Formula & Space group & System & Method & DOS near E$_{F}$ (about ±0.4 eV) [states/eV per atom] \\
\hline
eta-Sn$_{4}$Au & #68 & - & TPSS & 0.429 \\
W & Im-3m & neutral B interstitial, 32-atom cell & PBE+rVV10L & 0.489 \\